rutile TiO$_{2}$ with 2 Al_Ti and 1 V_O per 8-f.u. cell, single quasi-random supercell, zero stress; DFT (PBEsol) (remark: not checked against measurements); energy relative to 0.75 rutile TiO2 + 0.125 corundum Al2O3 212.0 meV per formula unit